First-principles data

Crystal, Space group, System, Functional, Remark, Average volume per atom [Å3/atom]
trigonal Cu2AlGaO4, P-3m1, -, GGA-PBEsol, -, 10.4
W2S3Se, Cm, -, GFN1-xTB (tight binding), -, 17.3
perovskite Ti3AlN, -, +3% uniaxial strain along [110], MACE-MPA-0+D3(BJ) (machine-learned potential), -, 13.8
orthorhombic GeHf2O6, C222, -, PET-OMat-S (machine-learned potential), -, 22.2
Ga3AlSb4, P3m1, -, GGA-PBE, -, 30.0
rhombohedral SnSiGe2, R-3m, +2.25% biaxial strain in the (0001) plane, MACE-MPA-0 (machine-learned potential), -, 26.0
tetragonal TaNbS2F4, P4/mmm, -1% uniaxial strain along [100], GGA-PBEsol, -, 19.0
rhombohedral Ni3Au3Sn2, R-3m, +3% biaxial strain in the (10-10) plane, MACE-MPA-0 (machine-learned potential), -, 17.2
tetragonal Pb4SnSe5, I4/mmm, +3% biaxial strain in the (001) plane, GFN1-xTB (tight binding), -, 26.7
NiNbSi2, Pmmm, -, MACE-MPA-0 (machine-learned potential), doubtful: it relaxed to a cell whose proportions differ from the given one's by over 8%, 13.3
rhombohedral ScGaZnO4, R3m, -, GGA-PBE, -, 11.6
HfZrN2, P4/mmm, -, GGA-PBE, -, 11.9